Computed values

TaHfZr2Ge4 in #47, 1:1 superlattice by DFT (PBE) → calculated band gap 0.0 eV